First-principles data

Compound & Case & Theory & Remark & Energy relative to AbC AcB stacking [meV per unit cell] & Interlayer spacing between the facing atomic planes [Å] \\
\hline
bilayer HfSe$_{2}$ in the antiparallel AbC CbA configuration & sites lettered from the bottom, anions in capitals & r²SCAN+rVV10 & not checked against measurements & 67.97 & 3.736 \\